First-principles data

regular As-As bond near the Al2O3/As-terminated GaAs(001) interface, 1.0 Å into the GaAs from interface 1, the upper As-terminated (001) face of GaAs against Al2O3, total charge 0, reaction: As-As + H2O → As-OH + H-As
functional: RPBE
remark: one path at one site in one model; an end point may not be fully relaxed; more than one step, with one saddle converged; not checked against measurements
ETS relative to neutral site + H2O(g): 2.01 eV

O vacancy in the interfacial region of orthorhombic Hf0.5Zr0.5O2(100) on amorphous SiO2, 5.0 Å into the amorphous SiO2 from interface 1, total charge 0, reaction: Si-Si + H2O → Si-OH + H-Si
functional: HISS
remark: one path at one site in one model; may include a change elsewhere in the stack; not checked against measurements
ETS relative to neutral site + H2O(g): 1.30 eV

pristine In–O bond near the a-SiO2/a-InGaZnO4 interface (structural model 2), 0.2 Å into the amorphous SiO2 from interface 2, total charge 0, reaction: In-O + H2O → In-OH + H-O
functional: RPBE
remark: one path at one site in one model; the bonds that change differ from those named; not checked against measurements
ETS relative to neutral site + H2O(g): 1.44 eV
relative energy of the final state (zero: separated neutral site and H2O gas molecule): 1.07 eV

a regular Si-N bond near the interface of nitrided SiO2 on 4H-SiC(11-20), 0.8 Å into the 4H-SiC from interface 1, total charge 0, reaction: among the atoms of Si-N + H2O, a step that breaks Si-O and O-H and forms Si-O, Si-O and N-H
functional: HSE06
remark: one path at one site in one model; a more direct path may be much lower; not checked against measurements
ETS relative to neutral site + H2O(g): 2.14 eV

regular Si-N bond near the interface of Si3N4 on the polar faces of GaN, 1.1 Å into the amorphous Si3N4 from interface 2, the N face, (000-1), of GaN against Si3N4, total charge 0, reaction: Si-N + H2O → Si-OH + H-N
functional: RPBE
remark: one path at one site in one model; the bonds that change differ from those named; an end point may not be fully relaxed; may include a change elsewhere in the stack; more than one step, with one saddle converged; not checked against measurements
ETS relative to neutral site + H2O(g): 2.35 eV

a regular Si-Si bond near the interface of Si4O5N2 on Si(001), 0.1 Å into the amorphous Si4O5N2 from interface 2, total charge 0, reaction: among the atoms of Si-Si + H2O, a step that breaks Si-Si and O-H and forms Si-H, Si-O and Si-H
functional: r²SCAN+rVV10
remark: one path at one site in one model; a more direct path may be much lower; not checked against measurements
ETS relative to neutral site + H2O(g): 1.92 eV

a regular Al-O bond near the interface of amorphous Al2O3 on amorphous InGaZn4O7, 2.9 Å into the amorphous Al2O3 from interface 1, total charge 0, reaction: Al-O + H2O → Al-OH + H-O
functional: r²SCAN+rVV10
remark: one path at one site in one model; the bonds that change differ from those named; more than one step, with one saddle converged; not checked against measurements
ETS relative to neutral site + H2O(g): 1.22 eV